formula, space group, theory, remark, energy of mixing from Cd3ZnO4 and Mg3ZnO4 in the Cmmm structure [meV/atom]
MgCd2ZnO4, Cmmm, DFT-PBEsol, doubtful: the cell and its end members may not have kept one structure, 88.68
Mg2CdZnO4, Cmmm, DFT-r2SCAN, doubtful: it includes the strain energy of another functional's geometry, 57.66